Simulation summary

When a single Cu ↔ Ga site swap in chalcopyrite copper gallium ditelluride (charge: 0) is calculated with r²SCAN+rVV10, the total energy change on exchanging the positions of two nearby atoms is 0.82 eV.

When the (001) facet of Bi2WO6 (BWO) in C2/m (Bi termination above O, from the bulk band edges) is calculated with r²SCAN, the ionization potential is 5.59 eV.

When the B_Si-As_Si complex in low quartz (silicon dioxide) is calculated with PBE0, the transition level ε(+/0) measured from the VBM is 1.11 eV.

We ran r²SCAN on the (031) facet of TlF3 (thallium trifluoride) in Pnma (Tl termination above 2 F, from the bulk band edges) and found that its E_vac − E_CBM is 7.38 eV.